Computed values

Sb3Al3N2As4 in P3m1; revPBE+D3(BJ); formation energy 0.15 eV/atom
Ru4GeSi3 in R3; DFT-PBEsol; lattice constant a 6.656 Å; lattice constant c 8.252 Å; density 8.829 g/cm³; mean distance to the nearest neighbour 2.395 Å
CoAgGa₂ in Amm2; DFT (LDA); density of states within about 0.2 eV of the Fermi level 0.492 states/eV per atom; mean Fermi velocity 5.359 10⁵ m/s
RuPd2Ni3Si3 in Amm2; PET-OMat-S (machine-learned potential); shear modulus (Hill average) 71.07 GPa; Young's modulus (Hill average) 190.3 GPa; Poisson's ratio (Hill average) 0.339; longitudinal speed of sound in a polycrystal 5.883 km/s; transverse speed of sound in a polycrystal 2.903 km/s; elastic Debye temperature 417.4 K